DFT results

gas-phase dissociative electron attachment e⁻ + VO(OMe)3 → VO(OMe)2 + OCH3⁻ / PBE0-D3(BJ)//ωB97X-D3(BJ) (remark: not checked against measurements) / thermochemical threshold energy at 0 K: 2.07 eV
interstitial C at the Σ9 (221)[1-10] symmetric tilt grain boundary in fluorite CoSi2, solute coverage of 0.79 nm⁻² / DFT-PBEsol (remark: not checked against measurements) / segregation energy from the same sort of site in bulk CoSi2 (negative if bound) (most stable site): -0.82 eV
unsupported (201) nanosheet comprising 7 cationic layers of antipolar Pbca-Hf0.5Zr0.5O2, 10.0 x 5.2 x 5.1 Å reference cell for hkl, interleaved Hf and Zr planes, uncovered surfaces / LDA on r2SCAN+rVV10 geometries (remark: not checked against measurements) / surface energy (mean of both faces): 1.75 J/m2 / energy relative to the bulk monoclinic (P21/c) phase: 611.0 meV per cation / energy of the crystal that it was cut from relative to the bulk monoclinic (P21/c) phase: 26.8 meV per cation / magnitude of the difference between its faces' vacuum levels: 0.04 eV
diamond cubic Si in Fd-3m, No. 227, selenium–fluorine defect pair (Se_Si–F_i), charge 0, C1 but nearly Cs symmetry, local vibrational mode: the only one, mainly a stretch of Si-F / PBEsol at r2SCAN's lattice / harmonic wavenumber (64-site cell, one k-point): 773 cm-1